Computed values

elementary step AlHI2* + * → AlI2* + H* on NiAl(100) with Al termination
functional: optB88-vdW//rev-vdW-DF2
remark: the same calculation in rev-vdW-DF2 missed its lab check
activation barrier from the adsorbed reactant: 0.35 eV
energy of the transition state relative to the gas-phase reactant: -2.62 eV

reaction Rh(C2H4)2(acac)* → Rh(C2H4)2* + acac* on Rh(211) precovered with 7.9 NH per nm², 1.78 nm² cell, acac: acetylacetonate
functional: r²SCAN+rVV10//rev-vdW-DF2
remark: the same calculation in rev-vdW-DF2 missed its lab check on clean surfaces' barriers; the slab's lower magnetic state isn't used
activation barrier from the adsorbed reactant: 1.91 eV
energy of the transition state relative to the gas-phase reactant: 0.34 eV